Calculated properties

LaAuSb [P6_3/mmc] / r2SCAN / D_calc: 9.32 g/cc / signed distance to the hull of all other phases (positive above): 1 meV atom⁻¹ / electronic DOS g(EF): 0.04 per eV per atom